According to transition-state theory on optB88-vdW//r2SCAN+rVV10, the reaction C6H9* + H2O → hexyne + OH* at a full inhibitor layer of 3-hexyne (bound by hexyne → C6H9* + ½ H2; 3.2 per nm²) on bare Ru(0001) slab (1.57 nm² surface unit cell, gas-phase pressure of 10 Pa) (remark: r2SCAN+rVV10 missed its lab check on layers' densities and losses) has a Arrhenius activation energy of desorption of the gaseous product (250 °C) of 2.29 eV and a log10 of the rate constant of desorption of the gaseous product in s⁻¹ (250 °C) of -2.1.

At the optB88-vdW//r2SCAN+rVV10 level, the reaction [C4H9O3P]H* + HfCl4 → [C4H9O3P]HfCl3* + HCl at a full inhibitor layer of butylphosphonic acid (bound by BuPO3H2 → PC4H10O3* + ½ H2; 5.6 per nm²), less one molecule per cell, on TiN (100), bare (lateral cell area: 1.78 nm²) (remark: not checked against measurements; the separated products may be too high) shows a reaction energy (from the separated reactants to the separated products) of 0.89 eV.